First-principles data

## Sc-doped wurtzite GaN with Sc on 25% of cation sites, (0001)-oriented film at +1% biaxial strain, single Ga<sub>36</sub>Sc<sub>12</sub>N<sub>48</sub> special quasirandom structure
HSE06 on r2SCAN+rVV10 geometries results
remark: this method missed its lab check
computed band gap (counting any defect levels): 3.49 eV

## clean copper (111) surface, reaction [C2H3O2]* + HfCp2Cl2 → Cl* + [C2H3O2]Hf(C5H5)2Cl* (HfCp2Cl2 = dichlorobis(cyclopentadienyl)hafnium) at a full inhibitor layer of acetic acid (bound by AcOH → C2H3O2* + ½ H2; 6.7 per nm²), less one molecule per cell,, A = 1.48 nm² per cell
r2SCAN+rVV10 results
remark: not checked against measurements
apparent activation energy relative to the separated reactants: 0.46 eV
activation barrier relative to the adsorbed state: 1.14 eV
energy change of reaction from isolated reactants to adsorbed products: -1.14 eV

## AuAl in P2<sub>1</sub>/m, jump of one matrix aluminum atom into an adjacent vacant aluminum site, hop of 2.94 Å from Al Wyckoff position 2e (closest atom Au, 2.59 Å away) to a symmetry-equivalent position, Δr = (-0.11, -0.5, 0.36) in reduced coordinates of the β = 92° cell
RPBE + a wind-force scattering model results
remark: the same calculation in r2SCAN missed its lab check
electron-wind coefficient K = Z*<sub>wind</sub> ρ for current along the jump (negative for a push along the electron flow): -66 μΩ·cm

## ordered Hf<sub>0.5</sub>Zr<sub>0.5</sub>O<sub>2</sub> in Pc, hydrogen–hydrogen complex (H<sub>i</sub>–H<sub>i</sub>), ordered alloy, ground-state structure in each charge state
HSE results
remark: not checked against measurements
(0/-2) defect level above the top of the valence band: 3.99 eV
pressure coefficient of the (0/-2) transition level relative to the valence band maximum: 2 meV/GPa
d(E<sub>C</sub> − E<sub>T</sub>)/dp, 0/-2 level: 9 meV/GPa